DFT results

## ZrHf₃N (Pm3̄m)
r2SCAN results
lowest optical-branch frequency at the BZ center (negative for an imaginary mode): 112.3 cm⁻¹
electron-phonon coupling strength λ: 0.458
conduction-electron mean free path at 300 K: 4.241 nm

## Li7TaO6 (R3), -2.25% biaxial strain in the (11-20) plane, other dimensions held
r2SCAN results
lowest optical-branch frequency at the BZ center (negative for an imaginary mode): 192.3 cm⁻¹
mean electronic dielectric constant ε∞: 3.252
n_avg (long-wavelength limit, mean over directions): 1.803

## IrCoNb₂Zr₂Si₄ (C222)
r2SCAN results
lowest optical-branch frequency at the BZ center (negative for an imaginary mode): 59.35 cm⁻¹

## CaSiF6 (Fm-3m)
r2SCAN results
lowest optical-branch frequency at the BZ center (negative for an imaginary mode): -33.85 cm⁻¹
mean electronic dielectric constant ε∞: 1.784
n_avg (long-wavelength limit, mean over directions): 1.335
birefringence (ne − no): 0.000

## Ga (Cmcm)
r2SCAN results
lowest optical-branch frequency at the BZ center (negative for an imaginary mode): 57.40 cm⁻¹

## Si₇C (I4̄2m), at 5 GPa
PBEsol results
lowest optical-branch frequency at the BZ center (negative for an imaginary mode): 143.2 cm⁻¹
orientation-averaged phonon thermal conductivity at 300 K: 72.61 W/(m·K)
κL perpendicular to c at 300 K: 76.97 W/(m·K)
lattice thermal conductivity parallel to c (300 K): 63.90 W/(m·K)
isotropic average of the lattice thermal conductivity tensor at 300 K in the absence of isotopic disorder: 75.70 W/(m·K)

## GaPt₅P (P4/mmm)
PBEsol results
lowest optical-branch frequency at the BZ center (negative for an imaginary mode): 61.22 cm⁻¹

## LuHTeSe (Pm), on the lattice of YHTeSe
rVV10 results
lowest optical-branch frequency at the BZ center (negative for an imaginary mode): 24.54 cm⁻¹

## AlAuTe₂ (I4̄2d)
optB88-vdW results
lowest optical-branch frequency at the BZ center (negative for an imaginary mode): 13.77 cm⁻¹

## GdOF (P4/nmm)
HSE06 results
lowest optical-branch frequency at the BZ center (negative for an imaginary mode): 87.05 cm⁻¹

## Cu₂LuLaO₂Se₂ (P4mm), -1.6% uniaxial strain along [100]
PBEsol results
lowest optical-branch frequency at the BZ center (negative for an imaginary mode): 54.86 cm⁻¹

## Zn₂La₄SrBaO₁₀ (I422)
r2SCAN results
lowest optical-branch frequency at the BZ center (negative for an imaginary mode): 46.25 cm⁻¹
mean electronic dielectric constant ε∞: 4.398
n_avg (long-wavelength limit, mean over directions): 2.097
birefringence (ne − no): -0.037

## W₂ZrTa₃ (P4/mmm), +3% uniaxial strain along [001], other dimensions held
PBEsol results
lowest optical-branch frequency at the BZ center (negative for an imaginary mode): 61.18 cm⁻¹

## Rh₂TiHfBa₂As₄ (C222)
PBEsol results
lowest optical-branch frequency at the BZ center (negative for an imaginary mode): 71.85 cm⁻¹

## Zn₂Pd₂Ca (I4/mmm)
r2SCAN results
lowest optical-branch frequency at the BZ center (negative for an imaginary mode): 70.66 cm⁻¹

## Pt₂Co₃Al (P2/m), on the lattice of FeCo3Pt2
PET-OMat-S (machine-learned potential) results
lowest optical-branch frequency at the BZ center (negative for an imaginary mode): 64.92 cm⁻¹